DFT results

1. Sn2Cu2La3 in Immm, (101)-oriented surface, outermost layer La, subsurface La and Sn and, on the other side, outermost layer La, subsurface Sn: r²SCAN mean surface energy 1.05 J/m², mean tensile surface stress averaged over directions 0.7 N/m
2. ZrCu2Zn in Fm-3m, (111) surface, ending in Cu over Zn and, on the other side, ending in Zr over Cu: r²SCAN mean surface energy 1.94 J/m², mean tensile surface stress averaged over directions 3.1 N/m
3. Cu2HgSnS4 in I-42m, (101) surface, ending in Hg over S and, on the other side, ending in S over Cu: r²SCAN mean surface energy 0.55 J/m², mean tensile surface stress averaged over directions 0.8 N/m
4. Fe7Co in P4/mmm, (001) surface, ending in 2 Fe over 2 Fe and FeCo and, on the other side, ending in 2 Fe over FeCo: r²SCAN mean surface energy 2.50 J/m², mean tensile surface stress averaged over directions 1.8 N/m
5. Ga4Co in Im-3m, (100)-oriented surface, outermost layer 4 Ga, subsurface Co and, on the other side, outermost layer Co, subsurface 4 Ga: r²SCAN mean surface energy 1.08 J/m², mean tensile surface stress averaged over directions 0.2 N/m
6. Cu2MgGeTe4 in I-42m, (110) surface, ending in MgGeTe2 over Te and, on the other side, ending in Te over 2 Cu: r²SCAN+rVV10 mean surface energy 0.55 J/m², mean tensile surface stress averaged over directions 0.6 N/m
7. Pb6CdTeO10 in C2221, (001) surface, ending in half a plane of O over O and PbTe and, on the other side, ending in Pb over half a plane of O and O: r²SCAN mean surface energy 0.57 J/m², filled surface states above valence top 0.16 eV, mean tensile surface stress averaged over directions 0.0 N/m
8. GaMg3Sc4 in P4/mmm, (001)-oriented surface, outermost layer Sc, subsurface Mg and, on the other side, outermost layer Mg, subsurface Sc and Mg: r²SCAN mean surface energy 1.08 J/m², mean tensile surface stress averaged over directions 1.6 N/m